Computed values

[HSE06] Pt8Co2ZnHg (I4/mmm, tetragonal): ΔEf = -0.34 eV atom⁻¹
[mBEEF] W3TiC4 (P-6m2, hexagonal) (remark: doubtful: it includes the strain energy of another functional's geometry): ΔEf = -0.13 eV atom⁻¹
[r²SCAN] InGa2AlP4 (I-42m): ΔEf = -0.53 eV atom⁻¹
[r²SCAN] KZnAs (P6_3/mmc, hexagonal): ΔEf = -0.61 eV atom⁻¹